Simulation summary

rutile tin dioxide, Ca_{Sn} center by DD-RSH-CAM → nearest-neighbour Ca–O distance, charge state -2 2.22 Å, displacement of Ca from the lattice site in charge state -2 0.00 Å